HSEsol gives Al4CoNb2 (space group Cm) (ferromagnetic configuration) a magnetic moment per atom of 0.26 Bohr magnetons per atom.
PBEsol predicts that Fe4V3 (space group I4/mmm) (remark: doubtful) has a magnetic moment per atom of 0.85 Bohr magnetons per atom.
WC predicts that PtFe5Mn2 (space group P4mm) has a magnetic moment per atom of 1.94 Bohr magnetons per atom.
HSE06 predicts that TiIn2RbCl6 (space group R3) (+1.5% biaxial strain parallel to (0001)) has a magnetic moment per atom of 0.10 Bohr magnetons per atom.
PBEsol predicts that MnCN2 (space group P-6m2) has a magnetic moment per atom of 0.00 Bohr magnetons per atom.
PBEsol gives RuSrTeO6 (space group P312) (-0.75% biaxial strain parallel to (0001)) a magnetic moment per atom of 0.22 Bohr magnetons per atom.
PBEsol predicts that Pd7Fe (space group Fm-3m) (+0.75% biaxial strain parallel to (110)) has a magnetic moment per atom of 0.65 Bohr magnetons per atom.
HSE06 gives Co7Mo (space group P-6m2) (remark: doubtful: the run may have ended in a false, metastable or unconverged electronic or spin state) a magnetic moment per atom of 1.74 Bohr magnetons per atom.